Within HSE, the point defect C<sub>O</sub> in cubic MgO (magnesium monoxide) (space group Fm-3m) (charge state -2) is found to have a separation between the carbon atom and each of its 6 nearest magnesium atoms of 2.05 Å and a C–Mg stretching force constant for the 6 nearest Mg neighbors of 7.1 eV/Å².